DFT results

## intermediate 1 in the scission of the Si-O bond of SiO2 (cluster model SiF3-OSiH3) by the H2PO4⁻ anion in an aqueous medium, 3 further explicit waters, etchant at 1 mol/L, associative path; at this point: adduct
ωB97M-V/SMD//B3LYP-D4 results
Si-O Wiberg bond order (bond to the leaving group): 0.71
intrinsic atomic orbital charge on the central Si: 2.00 e
intrinsic atomic orbital charge on the leaving O: -1.02 e

## Si-doped orthorhombic Pbcn HfO2 with 6.25% of cation sites doped, clamped to the polar phase's (001) plane at +3% biaxial strain, in its own lowest orientation, one quasi-random Hf30Si2O64 cell
HSE06 on r2SCAN+rVV10 geometries results
remark: not checked against measurements
energy relative to the monoclinic film: 57.8 meV per formula unit

## low-density a-InGaZnO4 (ρ = 5.24 g/cm³), O atom (bonded to 2 In, 1 Ga and 1 Zn at 1.93 to 2.22 Å), defect-free, quenched sample 5
DFT (r2SCAN) results
remark: such values missed their lab check; a learned potential made the glass
quadrupole coupling C_Q of ¹⁷O: 2.89 MHz
field-gradient asymmetry η: 0.88

## clean (110) surface of tungsten, reaction Hf(NEtMe)4 → C12H31HfN4* + H* (by C-H scission; Hf(NEtMe)4 = tetrakis(ethylmethylamido)hafnium) at a full inhibitor layer of acetylacetone (enol) (bound by Hacac → C5H7O2* + ½ H2; 2.7 per nm²), less one molecule per cell,, 1.48 nm² cell
r2SCAN+rVV10 results
remark: not checked against measurements; other bonds change too
reaction energy (from the separated reactants to the adsorbed products): -1.55 eV

## isolated neutral Si–Au diatomic system, lowest electronic state found, positive if the Au end is positive
scalar-relativistic r2SCAN results
dipole moment (1.2 Å apart): -0.71 D
dipole moment (1.3 Å apart): -0.22 D
dipole moment (1.4 Å apart): 0.09 D
dipole moment (1.5 Å apart): 0.33 D
dipole moment (1.6 Å apart): 0.49 D
dipole moment (1.8 Å apart): 0.63 D

## alpha-quartz SiO2 [P3221], vacancy of Si next to interstitial H, charge +1, spin 1, about C1 symmetry, nucleus: O with 1 O at 1.21 Å, part of the defect and with the most spin
r2SCAN on HSE06 geometries results
quadrupole coupling eQVzz/h of ¹⁷O: -8.65 MHz
net spin on the atom (in its Voronoi cell): 1.016 electrons

## NiAl [Pm-3m], vacancy on the aluminum sublattice
r2SCAN + dilute-defect thermodynamics results
remark: not checked against measurements
effective formation energy at low temperature (stoichiometric crystal): 1.81 eV

## gas-phase reaction NbF5 → NbF4 + F
ωB97M(2)//PBE0-D3(BJ) results
remark: not checked against measurements
reaction enthalpy at 298 K: 515.5 kJ/mol

## the aqueous conversion of [MnF3(H2O)3] (octahedral, quintet) to [MnF3(H2O)2] (square pyramidal, quintet), balanced by liquid water
LC-ωPBE-D3(BJ)/SMD//B3LYP-D4 with no outer waters results
remark: not checked against measurements
standard Gibbs energy change at 25 °C: 4.0 kJ/mol

## bare Cu(111), ordered monolayer of the phosphonic acid C18H39O3P (R-PO(OH)2 → RPO3H* + ½ H2, R = octadecyl)
r2SCAN+rVV10 on rev-vdW-DF2 geometries results
remark: this kind of calculation missed its lab check
packing density with the lowest energy per molecule (out of 3.64, 4.55 and 5.21): 5.21 molecules/nm²

## baddeleyite (ZrO2), hydrogen interstitial, charge -1, C1 symmetry, local vibrational mode: the 2nd highest of 3
DFT (r2SCAN) results
isotope shift of the harmonic wavenumber (D in place of the defect's H): -378.8 cm-1
harmonic H/D wavenumber ratio (D in place of the defect's H): 1.392

## monoclinic HfO2, arsenic at the oxygen position, on the 4e site with 3 Hf + 1 O neighbours at a mean 2.19 Å
r2SCAN with HSE06 band edges results
remark: the host's gap may be too narrow; this method missed its lab check
transition level above valence band (+1/-1): 3.45 eV
transition level below conduction band (+1/-1): 2.23 eV

## the gas-phase dissociative ionization e⁻ + IrOCl4 → IrOCl3⁺ + Cl + 2 e⁻
B2GP-PLYP-D3(BJ)//ωB97X-D3(BJ) results
remark: not checked against measurements
thermochemical threshold energy at 0 K: 11.37 eV

## bare C54-TiSi2(001), C atom (bonded to 3 H and N; one of 8 alike) of intact adsorbed Hf(NMe2)4, coverage 0.64 per nm²
PBEsol ΔSCF on r2SCAN+rVV10 geometries results
remark: not checked against measurements; the thin slab distorts; the surface is metastable, as it has a lower form
core-level C 1s binding-energy shift (relative to C bonded to 3 H and N in gaseous Hf(NMe2)4, after adding the adsorbate-free surface's work function): -1.49 eV

## [In(C3H2O4)(OH)(H2O)3] dissolved in water, octahedral, singlet, ligand bound by 2 carboxyl O; ligand, in any protonation state: malonate
B3LYP-D4/C-PCM with no outer waters results
highest harmonic wavenumber: 3813 cm-1

## HI/(2×2)-O/Ir(111) with a quarter monolayer of fcc-site O, coverage 0.98 per nm², intact
RPBE results
remark: not checked against measurements; at best metastable, as a reacted form is lower in r2SCAN+rVV10
adsorption energy (negative if bound): -0.20 eV

## solid HfF4 [C2/c], etch reaction HfF4(s) + 2 Hacnac(g) → HfF2(acnac)2(g) + 2 HF(g) (acnac = 4-iminopent-2-en-2-olate)
ωB97M-V//r2SCAN+rVV10 results
remark: only r2SCAN+rVV10 has a lab check's verdict
overall reaction energy per atom removed: 2.39 eV

## the reaction CH3CN* → CH2CN* + H* on Al/Co-terminated CoAl(110)
harmonic transition-state theory on RPBE//rev-vdW-DF2 results
log10 of the forward rate constant in s⁻¹ (200 °C): -1.7
log10 of the forward rate constant in s⁻¹ (300 °C): 0.8
log10 of the forward rate constant in s⁻¹ (400 °C): 2.6
log10 of the backward rate constant in s⁻¹ (300 °C, per site at unit coverages): 3.5
log10 of the reaction probability per collision from the gas (300 °C): -6.6

## Cl adatom overlayer on Co/Si-terminated CoSi2(110), 1.21 nm² cell
RPBE//rev-vdW-DF2 results
remark: not checked against measurements; lies above a mixture of thinner and denser layers in rev-vdW-DF2
mean formation energy per adsorbate (12.4 per nm², against Cl2(g)): -0.80 eV

## the (30-34)[1-210] symmetric tilt grain boundary in hcp Ti
RPBE results
remark: the same calculation in r2SCAN missed its lab check
grain boundary energy: 0.620 J/m²

## β-ZrF4(-111) slab, reaction Zr* + 4 F* + HNMe2(g) → Zr vacancy + ZrF3(NMe2)(g) + HF(g) at a top Zr atom (originally bonded to 6 F), 1.80 nm² cell
HSE06-D3(BJ)//r2SCAN+rVV10 results
remark: r2SCAN+rVV10 missed its lab check on which materials etch
overall reaction energy per atom removed: 3.48 eV

## t-HfO2:Co (P42/nmc) with 6.25% Co on the cation sublattice and 3.12% charge-compensating V_O on the O sublattice, stress-free, one quasi-random Hf30Co2O62 cell
hybrid DFT (HSE06) results
remark: not checked against measurements; the tetragonal cell is distorted, and is tetragonal only on average
shortest edge of the pseudocubic cell: 5.072 Å
middle edge of the pseudocubic cell: 5.075 Å
longest edge of the pseudocubic cell: 5.154 Å

## the hcp Os(0001) / bcc Mo(110) junction, listed from the bottom up, matched at 15:14 surface cells, strained by up to 0.7%, each crystal's close-packed rows turned from the last one's by 11°
PBEsol + spin-orbit coupling + Landauer transport results
remark: the same calculation in r2SCAN missed its lab check; an idealized interface
specific resistance: 0.940 fΩ m²
mean electron reflection probability (incident from the lower Os): 57.8 %
mean electron reflection probability (incident from the upper Mo): 51.2 %
Landauer conductance per area: 0.5797 ×10¹⁵ S/m²

## non-crystalline Al2O3 with 7.2 surface OH groups per square nanometer, reaction O-[C3H9Si]* + MoOCl4 → O-MoOCl3* + [C3H9Si]Cl at a full inhibitor layer of (dimethylamino)trimethylsilane (bound by SiMe3(NMe2) + H* → SiC3H9* + C2H7N; 2.7 per nm²), less one molecule per cell,, 1.11 nm² cell, gas at 10 Pa
transition-state theory on optB88-vdW//r2SCAN+rVV10 results
remark: not checked against measurements; one patch of a glass that a learned potential made; the slab has a lower form; with estimated vibrations
log10 of the net rate per site in s⁻¹, ignoring competing reactions (250 °C): -1.0
log10 of the net rate per site in s⁻¹, ignoring competing reactions (400 °C): -1.0
log10 of the net rate per site in s⁻¹, ignoring competing reactions (550 °C): -0.9

## Al(CH3)I/Al3Ti(110) (Al-terminated)
RPBE//rev-vdW-DF2 results
remark: the same calculation in rev-vdW-DF2 missed its lab check
formation energy (against Al(s), CH4(g), HI(g) and H2(g)): -1.07 eV

## gas-phase reaction WHF5 → WF4 + HF
ωB97M-V//PBE0-D3(BJ) results
remark: not checked against measurements
reaction enthalpy at 298 K: 76.8 kJ/mol
Gibbs energy of reaction at 298 K and 1 bar: 33 kJ/mol
Gibbs energy of reaction at 500 K and 1 bar: 3 kJ/mol
Gibbs energy of reaction at 700 K and 1 bar: -27 kJ/mol

## polar orthorhombic (Pca21) Hf0.5Zr0.5O2 with Si on 6.25% of the cation sites, (111) film at -1% biaxial strain, one quasi-random Hf15Zr15Si2O64 cell, uniform polarization reversal with the polar and spacer layers swapping roles
HSE06 on r2SCAN+rVV10 geometries results
remark: not checked against measurements; may be too low, as this method's own top may lie elsewhere; another path to the same state is lower
switching barrier: 21.5 meV per formula unit

## TiN [Fm-3m], neutral vacancy on the titanium sublattice, removed Ti referred to the pure element
DFT (r2SCAN) results
remark: not checked against measurements
formation energy: 3.05 eV

## AuAl2 [Fm-3m], 0.2 at.% excess Al
RPBE + dilute-defect thermodynamics results
remark: the same calculation in r2SCAN missed its lab check on diffusion in compounds; a lower path may exist
effective activation energy at 300 °C of diffusion by the divacancy, formation plus migration: 3.49 eV

## formation of [Nb(O2)2(OH)(H2O)3] and H2O from [NbO(O2)(OH)(H2O)3] and H2O2 in aqueous solution, ligand, in any protonation state: peroxide
DLPNO-CCSD(T)/CBS//B3LYP-D4 plus ωB97M-V/SMD solvation with no outer waters results
remark: not checked against measurements, and ωB97M-V/SMD's mean absolute error on binding constants is 8.1 log units
log10 of the equilibrium constant at 25 °C: 2.7

## Si(111), with one H on each top Si atom, etch step (*Si)Si(OH)3 + HCl(g) → *SiH + SiCl(OH)3(g) (HCl breaking the last Si-Si back bond), 1.15 nm² cell
rev-vdW-DF2//r2SCAN+rVV10 results
remark: r2SCAN+rVV10 missed its lab check on barriers
activation barrier (from the adsorbed state): 1.21 eV
transition-state energy (relative to the separated reactants): 0.84 eV
reverse barrier (from the adsorbed products): 1.76 eV

## CH3NH(a) → CH3N(a) + H(a) on the Rh(111) facet
r2SCAN+rVV10//rev-vdW-DF2 results
remark: not checked against measurements; the slab's lower magnetic state isn't used
reaction energy (each species adsorbed separately): -0.56 eV